Within SCAN0, In2Ga2S5Se (C2) (-4.5% uniaxial strain along [100], other dimensions held) is found to have a calculated band gap of 2.3 eV.

AsS$_{2}$ (C2/m, No. 12) (in the SbS$_{2}$ lattice) was studied in B3LYP, where its calculated band gap equals 2.1 eV.

Nb$_{3}$AlCN (P$\bar{3}$m1, No. 164) was studied in HISS, where its calculated band gap equals 0.0 eV.

zinc-blende CdSe (F$\bar{4}$3m, No. 216) (uniaxial strain ∥ [111]: -2.4%, transverse dimensions constant) was studied in AM05, where its calculated band gap equals 0.7 eV. Experimentally, unstrained CdSe (sphalerite, F-43m) has a band gap of 1.7 eV (300 K, direct).